DFT results

one HCl molecule on free-standing monolayer h-BN with a triangular nine-atom hole (six B and three N) whose 9 rim atoms each carry one H, dissociated by r2SCAN+rVV10 (remark: Cl comes free of the sheet; one such state, which may not be the lowest) -> Bader charge of the molecule's atoms together -0.24 e, minimum distance between H of the molecule and N of the sheet 1.12 Å, total spin magnetic moment 0.00 μ_B